Calculated properties

compound & symmetry & system & method & result \\
\hline
Ga2Al2P3Cl3 & - & slab model of the (100) surface, ca. 10 Å thick, in the ordered crystal's own setting & LAK & electron affinity (EA) 3.84 eV \\
cobalt nickel iron nitride (CoNiFe14N4) & I4/mmm & - & r2SCAN meta-GGA & electronic DOS in a window of about ±0.4 eV centered on the Fermi energy 0.674 states/eV per atom; degree of spin polarisation around EF -74.47 %; largest local spin magnetic moment μ_spin 3.084 μB \\
magnesium nickel oxide (MgNiO2) & R-3m & (10-10)-oriented surface, d_slab = 5.2 Å & PET-OMat-S (machine-learned potential) & γ_surf 2.16 J/m² \\
niobium phosphide (NbP) & I41md & (110)-oriented surface, d_slab = 8.2 Å & DFT-LDA & average nearest-neighbor distance 2.445 angstrom; vertical distance between the film's topmost and bottommost nuclei 7.090 angstrom; min. internuclear distance 2.365 angstrom \\